DFT results

DFT-PBEsol gives KRbCd$_{2}$Ir$_{2}$Cl$_{12}$ [C2, No. 5] (-1% strain applied along the [100] axis) a total energy per atom referenced to zero strain of 0.221 meV atom⁻¹ and a uniaxial stress (+ tensile, − compressive) of -0.143 GPa.

SevenNet-l3i5 (machine-learned potential) predicts that CrRuFe$_{2}$ [P4/mmm, No. 123] (+1.6% strain applied along the [110] axis) has a total energy per atom referenced to zero strain of 2.321 meV atom⁻¹ and a uniaxial stress (+ tensile, − compressive) of 3.764 GPa.